Computed values

At the HSE06 ΔSCF on r2SCAN+rVV10 geometries level, a surface O atom (bonded to 3 Hf, and to Zr of the adsorbate; 1.4 Å below the adsorbate-free surface's top heavy atom) beside the adsorbed product of the step O-H* + O-Zr(C5H5)(NMe2)2* → (O)2Zr(C5H5)(NMe2)* + HNMe2 (earlier: ZrCp(NMe2)3 binds at O-H and loses NMe2 as HNMe2) on hydroxylated monoclinic HfO2(-111) surface (2.3 terminal OH/nm², 2.3 bridging OH/nm²) (surface coverage 0.76 nm⁻²) (remark: its lab check passed, but had no case like this; the product may have lower forms) shows an O 1s core ionization energy (relative to the vacuum level of the surface with no adsorbate, calibrated using one experimental peak) of 534.79 eV and an O 1s binding energy shift relative to the substrate peak of -0.41 eV.
According to HSE06 ΔSCF on r2SCAN+rVV10 geometries, a surface O atom (bonded to H and Si, and to Mo of the adsorbate; 3.4 Å below the adsorbate-free surface's top heavy atom) beside intact adsorbed MoCl5 on (101)-oriented α-cristobalite SiO2 with surface concentrations of 2.4 × 10¹⁴ OSi(CH3)3/cm² and 2.4 × 10¹⁴ OH/cm² (surface coverage 0.61 nm⁻²) (remark: its lab check passed, but had no case like this; one of several forms of this termination) has an O 1s core ionization energy (relative to the vacuum level of the surface with no adsorbate, calibrated using one experimental peak) of 538.67 eV and an O 1s binding energy shift relative to the substrate peak of 1.45 eV.
According to r2SCAN ΔSCF on r2SCAN+rVV10 geometries, a surface O atom (bonded to Al, and to W of the adsorbate; 0.5 Å below the adsorbate-free surface's top heavy atom) beside the adsorbed product of the step O-H* + WF6 → O-WF5* + HF on amorphous Al2O3 with 7.2 OH groups/nm² (surface coverage 0.90 nm⁻²) (remark: its lab check passed, but had no case like this; one small patch, and a learned potential made the glass; the surface is metastable, as it has a lower form; the product may have lower forms) has an O 1s core ionization energy (relative to the vacuum level of the surface with no adsorbate, calibrated using one experimental peak) of 537.07 eV, an O 1s binding energy shift relative to the substrate peak of 1.04 eV, an O 1s CLS in the initial-state approximation, relative to the substrate peak of 1.44 eV and a final-state contribution to the O 1s core-level shift relative to the substrate peak of -0.40 eV.